DFT results

Q: What does r2SCAN-D4//PBE0-D3(BJ) give for the gas-phase reaction In(nPr)3 → In(nPr)2 + nPr (remark: not checked against measurements)?
A: The DH_298 (bond dissociation enthalpy) is 218.2 kJ mol⁻¹.

Task: estimate the r2SCAN+rVV10 on rescaled r2SCAN geometries result for H bound to the C vacancy in cubic HfC (hafnium carbide) (Fm-3m) (H coordinated by 6 Hf, vacancy formation energy included, H referenced to H2 gas and removed C to elemental C) (remark: not checked against measurements).
Answer: dissolution energy neglecting zero-point vibrations 0.56 eV and E_sol incl. r2SCAN ZPE 0.56 eV

Q: What does HSE06 (partly with r2SCAN force constants) + T-matrix and Boltzmann transport give for an Al interstitial in cubic MgO (magnesium oxide) (Fm-3m) (1×10²⁰ cm⁻³ of defects in the +3 charge state, neglecting phonon-carrier scattering) (remark: the same calculation in r2SCAN missed its lab check on dopants that give free carriers; the defect's scattering is probably a little low)?
A: The phononic thermal conductivity kph at 200 K is 42.8 W/mK, the phononic thermal conductivity kph at 400 K is 25.6 W/mK and the phononic thermal conductivity kph at 600 K is 18.1 W/mK.

Q: What does PBEsol give for Nd-doped rutile TiO2 with 2 Nd replacing Ti and 1 O vacancy per 12 formula units (minimum-energy configuration among those examined, no residual stress, sp. gr. P1, rutile parent-cell axes (a ≤ b)) (remark: not checked against measurements; the rutile cell is partly reconstructed; the rutile cell can't hold a distortion that may lower it; an anion lies between two sites, so this means little; the cell is polar, so this may be a frozen ferroelectric's response; undoped rutile TiO2 comes out much too soft; includes local shifts around the defects)?
A: The ionic polarization calculated from formal charges is 22.2 μC cm⁻².

Q: What does harmonic transition-state theory on RPBE//rev-vdW-DF2 give for the surface reaction SiHF3_ads → SiF3_ads + H_ads on Ti5Si3(0001), Si/Ti termination (remark: its magnetic state may differ from rev-vdW-DF2's; the program warned about an electronic state; the barrier may be too low, as DFT didn't follow the whole path; it probably has a faster way to split)?
A: The lg(k_rev/s⁻¹) at 300 °C, site-normalised, unit coverages is 1.9 and the log10 of the reactive sticking probability at 300 °C is 0.0.

Task: estimate the PBE0-D3(BJ) result for the gas-phase reaction GeCl3(OMe) → GeCl2(OMe) + Cl.
Answer: DH_298 (bond dissociation enthalpy) 372.3 kJ mol⁻¹ and reaction entropy at a temperature of 298 K and a pressure of 1 bar 148 J/(mol K)

Q: What does rev-vdW-DF2//r2SCAN+rVV10 give for the reaction SiH4(g) → SiH3* + H* (dissociative adsorption) at the two atoms of one dimer (bare Si and bare Si) on Si(001)-2×1, clean, simulated with four surface dimers per cell (surface supercell of 1.18 nm²) (remark: not checked against measurements)?
A: The binding energy before reaction (negative if bound) is -0.36 eV and the energy of reaction, from isolated reactants to product is -2.00 eV.

Task: estimate the PBEsol + Landauer transport result for interstitial C at the asymmetric 61.9° grain boundary (1 -5 5)/(-7 -1 1) (Σ17) in fluorite CoSi2 (site ranked 56 of 107 from the most stable by a learned potential, 0.99 solute atoms per nm²) (remark: the same calculation in r2SCAN missed its lab check on pure metals' clean boundaries; may depend on the cell's size; may not be converged).
Answer: excess specific resistance relative to the clean boundary 0 fΩ m², ASR (area-specific resistance) 2.86 fΩ m², ⟨R⟩ for electrons impinging from the (1 -5 5) grain 69.8 %, ⟨R⟩ for electrons impinging from the (-7 -1 1) grain 69.6 % and area-normalised Landauer conductance, G/A 0.2436 ×10¹⁵ S/m²

Task: estimate the transition-state theory on r2SCAN-D4//PBE0-D3(BJ) with Lindemann falloff result for the gas-phase reaction SiHF3 → SiF2 + HF (remark: the same calculation in ωB97M-V missed its lab check on main-group rates).
Answer: log10 k(T, p) in s⁻¹ for T = 300 °C, p = 100 Pa, bath gas N2 -17.9

Task: estimate the rev-vdW-DF2 result for surface-bound B atom on Si-terminated TaSi2(10-12).
Answer: closest B(ads)–Si(surf) contact 1.97 Å and closest B(ads)–Ta(surf) contact 2.44 Å

Q: What does PBEsol ΔSCF on r2SCAN+rVV10 geometries give for a Mo atom (in C12H11Mo; bonded to H and 9 C, and to 3 Mo of the surface) of reacted Mo(C6H6)2 (split into C12H11Mo (on Mo) and H (on Mo)) on clean Mo(110) (at a coverage of 0.89/nm²) (remark: not checked against measurements; other products may be lower; less sure for a transition metal in a compound)?
A: The work-function-corrected Mo 3d5/2 binding energy shift vs. Mo with 12 bonded C neighbours in Mo(C6H6)2 vapour (Φ of the adsorbate-free surface added) is 0.12 eV.

Q: What does r2SCAN-D4//ωB97X-D3(BJ) give for the dissociative attachment process e + WH2F4 → H + WHF4⁻ in the gas phase (remark: not checked against measurements)?
A: The thermochemical threshold at 0 K is 0.17 eV.

Task: estimate the transition-state theory on optB88-vdW//r2SCAN+rVV10 result for the reaction Hf(NMe2)4 → Hf(NMe2)3* + NMe2* (Hf(NMe2)4 = tetrakis(dimethylamido)hafnium) at a full inhibitor layer of pyrrole (bound by pyrrole → C4H4N* + ½ H2; 4.0 per nm²) on clean Cu(111) (in-plane cell area 1.48 nm², pressure of the gas 10 Pa) (remark: not checked against measurements; the inhibitors move aside, over an unknown barrier; the product can fall back, so it assumes a further step that takes 1 s; with estimated vibrations).
Answer: log₁₀ of the net reaction rate per surface site (s⁻¹) at 150 °C, side reactions ignored -6.9, log₁₀ of the net reaction rate per surface site (s⁻¹) at 250 °C, side reactions ignored -9.1 and log₁₀ of the net reaction rate per surface site (s⁻¹) at 350 °C, side reactions ignored -10.6

Q: What does HISS give for a complex of an O vacancy and an O vacancy in beta-Ga2O3 (C2/m) (at O sites with 3 Ga neighbors (average 1.87 Å) and 3 Ga neighbors (average 1.87 Å), spin moment 1 μB in the +1 charge state and 0 μB in the 0 charge state, with the +1 charge state in a metastable structure) (remark: one charge is never the lowest (negative U); the host also self-traps holes; such values missed their lab check)?
A: The emission bandwidth at 0 K for hole capture by a center of charge 0 is 0.54 eV.

Task: estimate the r2SCAN+rVV10 on rescaled r2SCAN geometries result for a F interstitial in cubic Ni3Si (nickel silicide) (Pm-3m) (most favorable position, F surrounded by 1 Si and 3 Ni atoms, supplied by HF decomposition with H2 evolution) (remark: not checked against measurements).
Answer: dissolution energy neglecting zero-point vibrations 4.53 eV and E_sol incl. r2SCAN ZPE 4.49 eV

Task: estimate the RPBE//rev-vdW-DF2 result for the decomposition of adsorbed cyclo[CH(SiCl3)CHCHCHCH] to surface-bound cyclopentadienyl and SiCl3 on the silicon-terminated (021) face of C49-TiSi2 (lattice constants a < c < b) (remark: a much lower path may exist; DFT didn't follow the whole path; the reactant is unbound in this method, so this means little).
Answer: energy barrier for the surface reaction from the adsorbed initial state 1.57 eV